DFT results

formula; symmetry; system; method; remark; maximum zone-center phonon frequency (no LO-TO splitting) [cm^-1]
SrZnO₂; P3₁21, No. 152; -; MACE-MPA-0 (machine-learned potential); without LO-TO splitting; 563
Ga2AlBP4; R3m; on the lattice of Ga2AlBAs4; r2SCAN; without LO-TO splitting; 660
La₂InFeO₆; R3̄, No. 148; keeping the La₂GaFeO₆ lattice; r2SCAN; without LO-TO splitting; 771
TaMnRh₂; P4/mmm, No. 123; -; HSE06; "doubtful: it relaxed to a cell whose proportions differ from the given one's by over 8%; without LO-TO splitting"; 258